Computed values

DFT-r2SCAN gives an O vacancy near the interface of monoclinic-phase ZrO2(001) on an amorphous SiO2 layer (interface 2, 3.5 Å deep in monoclinic ZrO2, 3 bonds to Zr) (remark: one site in one model; shallow levels aren't counted; the defect moves or rebonds away from this site; a nearby site is lower; a lower state of another sort isn't counted) a stable charge state with the Fermi level at the VBM of monoclinic ZrO2 of 2 e and a stable charge with the Fermi level at the CBM of monoclinic ZrO2 of 0.00 e.